First-principles data

Within rev-vdW-DF2, intermetallic VMoRu in P4/nmm (remark: doubtful: it includes the strain energy of another functional's geometry) is found to have a formation energy from the elements of -0.10 eV per atom.
the intermetallic SrAu2Cu(10-10) surface in R-3m (3.8 Å thick) was studied in HSE06, where its computed band gap equals 0.00 eV.